First-principles data

## HfBaSe$_3$ (space group Cmcm, orthorhombic)
HSE06 results
formation energy per atom: -1.78 eV atom⁻¹

## NbRbCl$_6$ (space group R$\bar{3}$, rhombohedral)
MS0 results
remark: doubtful: it includes the strain energy of another functional's geometry
formation energy per atom: -1.59 eV atom⁻¹

## Cd$_2$Mg$_2$AsSe$_2$I (space group P1, triclinic)
PBEsol results
formation energy per atom: -0.69 eV atom⁻¹

## AgSrBa$_2$ (space group Pnma, orthorhombic)
HSE06 results
remark: doubtful: it includes the strain energy of another functional's geometry
formation energy per atom: -0.13 eV atom⁻¹

## SnAgNaBeSe$_4$ (space group I$\bar{4}$, tetragonal)
PBEsol+D3(BJ) results
remark: doubtful: it includes the strain energy of another functional's geometry
formation energy per atom: -0.45 eV atom⁻¹

## TaBa$_3$N$_3$ (space group Cmcm, orthorhombic)
SG4 results
remark: doubtful: it includes the strain energy of another functional's geometry
formation energy per atom: -0.79 eV atom⁻¹

## Sn$_2$Pt$_3$ (space group Pnma, orthorhombic)
N12 results
remark: doubtful: it includes the strain energy of another functional's geometry
formation energy per atom: -0.49 eV atom⁻¹

## Y2Cu2Ga (space group C2/c)
PET-MAD-S 1.6 (machine-learned potential) results
formation energy per atom: -0.42 eV atom⁻¹

## Sn$_4$CoFe$_3$La$_4$N$_4$ (space group I$\bar{4}$2m, tetragonal)
PBEsol results
formation energy per atom: -0.60 eV atom⁻¹

## Sr$_6$GeN$_2$ (space group C2/m, monoclinic)
HSE06 results
remark: doubtful: it includes the strain energy of another functional's geometry
formation energy per atom: -0.43 eV atom⁻¹

## Ga$_5$Ti$_2$ (space group P4/mbm, tetragonal)
PBEsol results
formation energy per atom: -0.43 eV atom⁻¹

## ZrNb2C2 (space group Immm)
PBEsol results
formation energy per atom: -0.72 eV atom⁻¹

## MoVW2Se8 (space group P2)
LDA results
remark: doubtful: it includes the strain energy of another functional's geometry
formation energy per atom: -0.51 eV atom⁻¹

## Sc2GaSn3 (space group I41/amd)
PBEsol results
formation energy per atom: -0.56 eV atom⁻¹

## ZnLi$_2$Cu$_2$Au$_4$ (space group C2/m, monoclinic)
PBEsol results
formation energy per atom: -0.27 eV atom⁻¹

## CaHf4Zn5 (space group P4/mmm)
r²SCAN results
formation energy per atom: -0.21 eV atom⁻¹